r²SCAN+rVV10 predicts that a free-standing (011) film of 8 cation layers cut from antipolar orthorhombic (Pbca) Hf0.5Zr0.5O2 (indexed on a 10.0 × 5.2 × 5.1 Å cell, Hf and Zr in alternate planes, with 3 H2O taken up on each face per 73 Å² cell) (remark: not checked against measurements) has a surface excess stress parallel to the cell edge of length 7.29 Å (positive values indicate tension) of 2.08 N/m, a diagonal component of the surface stress tensor perpendicular to the 7.29 Å lattice vector (tension taken as positive) of -0.71 N/m and a magnitude of the surface shear stress along the 7.29 Å cell edge of 0.36 N/m.